- TaVIr2 [P4/mmm]: r2SCAN volume 14.9 Å³ per atom